DFT results

Crystal	System	Functional	Remark	Adsorption energy E_ads of C referenced to CH4(g) − 2 H2(g) (negative when exothermic) [eV]
C adsorbed on Si/Ti-terminated Ti5Si3(0001)	2.1 C/nm², most stable site	RPBE on rescaled rev-vdW-DF2 geometries	the same calculation in rev-vdW-DF2 missed its lab check on pure metals	1.25